Ba₂TiRuO₆ (P4/mmm)
functional: DFT (PBEsol)
remark: doubtful: it includes the strain energy of another functional's geometry
E_form: -2.55 eV atom⁻¹

CuAlCl₂Br₂ (Cm)
functional: PBE+D3(BJ)
E_form: -1.04 eV atom⁻¹